First-principles data

peroxide defect formed by hole self-trapping (charge state +2) in a-InGaZnO$_4$ (cooling rate 3 K/ps), on atoms within a few Å of an O site at the top of the valence band, originally bonded to Ga at 1.86 Å, Zn at 1.88 Å, In at 2.10 Å, Zn at 2.15 Å
functional: hybrid DFT (HSE06)
remark: a learned potential made the glass; not checked against measurements, and a related check on crystals missed; one site in one model
transition level below conduction band (+2/0): 1.54 eV
transition level above valence band (+2/0): 1.05 eV